DFT results

Task: estimate the SOGGA result for the (1 0 1) surface plane of Sc5Ru4Au (space group No. 123) (slab thickness = 9.4 Å).
Answer: work function φ 3.4 eV

Q: What does r2SCAN meta-GGA give for the (10-10) surface plane of TiTaC2 (space group No. 164) (slab thickness = 3.6 Å)?
A: The work function φ is 3.6 eV.

Task: estimate the r2SCAN+rVV10 result for a two-dimensional (2D) nanosheet of Ta2CrSe6 (space group No. 12) (layer count 2).
Answer: work function φ 5.0 eV

Q: What does DFT-LDA give for the (001) surface of Sc2TiNbGe2 (space group P-4m2) (7.3 Å film)?
A: The work function φ is 3.0 eV.

Q: What does HISS give for the (1 1 0) surface plane of AgCu5 (space group No. 123) (slab thickness = 7.5 Å)?
A: The work function φ is 4.3 eV.

Task: estimate the BEEF-vdW result for the (1 1 0) surface plane of Ca8Ga2Si (space group No. 12) (slab thickness = 9.9 Å).
Answer: work function φ 3.0 eV

Task: estimate the r2SCAN+rVV10 result for the (110) surface of NbCo3Al2 (space group P4/mmm) (7.8 Å film).
Answer: work function φ 4.6 eV

Task: estimate the GGA-PBEsol result for the (0 0 1) surface plane of Ti2CuAl (space group No. 11) (slab thickness = 15.0 Å).
Answer: work function φ 4.3 eV

Task: estimate the r2SCAN meta-GGA result for the (001) surface of Sc2SbSe (space group Pnma) (20.2 Å film).
Answer: work function φ 2.4 eV

Q: What does GGA-PBEsol give for the (100) surface of ZrPd7As2 (space group I4/mmm) (8.1 Å film)?
A: The work function φ is 4.6 eV.

Q: What does HISS give for the (1 1 0) surface plane of Ti2Se (space group No. 12) (slab thickness = 9.8 Å)?
A: The work function φ is 3.4 eV.

Q: What does r2SCAN meta-GGA give for the (11-20) surface plane of CoNi3 (space group No. 166) (slab thickness = 3.7 Å)?
A: The work function φ is 4.3 eV.

Q: What does HSE06 hybrid DFT give for a film with its surfaces parallel to the (0001) planes of BaPb3 (t ≈ 14 Å, outermost Pb atoms replaced with Sb)?
A: The work function φ is 3.4 eV.

Task: estimate the MS-B86bl result for the (100) surface of TaNb2Si2 (space group P4/mbm) (10.0 Å film).
Answer: work function φ 4.1 eV

Task: estimate the GGA-PBEsol result for a film with its surfaces parallel to the (110) planes of TiRuIrAl (t ≈ 11 Å, outermost Al atoms replaced with Tl).
Answer: work function φ 4.4 eV

Q: What does HSEsol give for the (10-10) surface plane of MnFeSi (space group No. 189) (slab thickness = 10.9 Å) (remark: doubtful)?
A: The work function φ is 4.4 eV.